Computed values

We ran r²SCAN-D4//ωB97X-D3(BJ) on gaseous Mg(iPr)Cl (name: chloro(isopropyl)magnesium) (remark: not checked against measurements) and found that its VIE is 8.42 eV, its adiabatic ionization energy is 7.69 eV, its EA (adiabatic) is 0.75 eV and its vertical detachment energy (VDE) of the anion is 1.25 eV.

We ran B2GP-PLYP-D3(BJ)//ωB97X-D3(BJ) on gaseous [InBr3]2 (name: indium tribromide dimer) (remark: not checked against measurements) and found that its VIE is 10.69 eV, its AIE (cation rearranges) is 9.64 eV, its E(neutral) − E(anion) with both at the neutral equilibrium geometry is 1.55 eV, its EA (adiabatic) is 2.70 eV and its vertical detachment energy (VDE) of the anion is 4.12 eV.

We ran CCSD(T)//ωB97X-D3(BJ) on gaseous RuBr2(CO) (name: dibromo(carbonyl)ruthenium) (remark: not checked against measurements) and found that its VIE is 9.15 eV, its E(neutral) − E(anion) with both at the neutral equilibrium geometry is 3.19 eV, its EA (adiabatic) is 3.36 eV and its vertical detachment energy (VDE) of the anion is 3.43 eV.

We ran PBE0-D3(BJ)//ωB97X-D3(BJ) on gaseous SO(OH)2 (name: sulfurous acid) and found that its VIE is 10.95 eV and its adiabatic ionization energy is 10.13 eV.

When gaseous GeH3Me (name: methylgermane) is calculated with CCSD(T)//ωB97X-D3(BJ) (remark: not checked against measurements), the VIE is 11.33 eV and the AIE (cation is a loosely bound fragment complex) is 9.83 eV.

We ran ωB97M-V//ωB97X-D3(BJ) on gaseous AlH2(AsH3) (name: (arsine)dihydridoaluminium) (remark: not checked against measurements) and found that its VIE is 6.58 eV, its adiabatic ionization energy is 5.81 eV, its E(neutral) − E(anion) with both at the neutral equilibrium geometry is 0.53 eV, its EA (adiabatic) is 1.01 eV and its vertical detachment energy (VDE) of the anion is 1.29 eV.

We ran ωB97M-V//ωB97X-D3(BJ) on gaseous ZrF2(OH)2 (name: difluorodihydroxozirconium) (remark: not checked against measurements) and found that its VIE is 12.20 eV and its adiabatic ionization energy is 11.27 eV.

We ran ωB97M-V//ωB97X-D3(BJ) on gaseous Te(OH)(OiPr) (name: hydroxo(isopropoxo)tellurium) (remark: not checked against measurements) and found that its VIE is 8.29 eV, its adiabatic ionization energy is 7.92 eV, its EA (adiabatic) is 1.10 eV and its vertical detachment energy (VDE) of the anion is 2.80 eV.

When gaseous SrBr (name: strontium monobromide) is calculated with ωB97M-V//ωB97X-D3(BJ) (remark: not checked against measurements), the VIE is 5.53 eV, the adiabatic ionization energy is 5.52 eV, the E(neutral) − E(anion) with both at the neutral equilibrium geometry is 1.16 eV, the EA (adiabatic) is 1.24 eV and the vertical detachment energy (VDE) of the anion is 1.23 eV.

When gaseous HfHF (name: fluorohydridohafnium) is calculated with r²SCAN-D4//ωB97X-D3(BJ) (remark: not checked against measurements), the VIE is 7.41 eV, the adiabatic ionization energy is 7.11 eV, the E(neutral) − E(anion) with both at the neutral equilibrium geometry is 0.70 eV, the EA (adiabatic) is 0.71 eV and the vertical detachment energy (VDE) of the anion is 0.83 eV.

We ran B2GP-PLYP-D3(BJ)//ωB97X-D3(BJ) on gaseous SiFCl2 (name: dichlorofluorosilyl radical) (remark: not checked against measurements) and found that its VIE is 9.51 eV, its E(neutral) − E(anion) with both at the neutral equilibrium geometry is 1.73 eV and its vertical detachment energy (VDE) of the anion is 3.60 eV.

When gaseous AlMe(OH)2 (name: dihydroxo(methyl)aluminium) is calculated with PBE0-D3(BJ)//ωB97X-D3(BJ) (remark: not checked against measurements), the VIE is 10.67 eV and the adiabatic ionization energy is 9.64 eV.

When gaseous B(tBu)Cl2 (name: (tert-butyl)dichloroborane) is calculated with PBE0-D3(BJ)//ωB97X-D3(BJ), the VIE is 10.26 eV and the adiabatic ionization energy is 9.42 eV.

We ran PBE0-D3(BJ)//ωB97X-D3(BJ) on gaseous PtI2 (name: platinum diiodide) (remark: not checked against measurements; includes a large, rough spin-orbit shift) and found that its VIE is 9.05 eV.

We ran r²SCAN-D4//ωB97X-D3(BJ) on gaseous Mo(EtCp)H2 (name: (ethylcyclopentadienyl)dihydridomolybdenum) (remark: not checked against measurements) and found that its VIE is 7.52 eV, its AIE (cation rearranges) is 6.46 eV and its E(neutral) − E(anion) with both at the neutral equilibrium geometry is 0.75 eV.

When gaseous Zn(OMe)2 (name: dimethoxozinc) is calculated with r²SCAN-D4//ωB97X-D3(BJ) (remark: not checked against measurements), the VIE is 9.06 eV, the adiabatic ionization energy is 8.89 eV, the EA (adiabatic) is 0.53 eV and the vertical detachment energy (VDE) of the anion is 1.76 eV.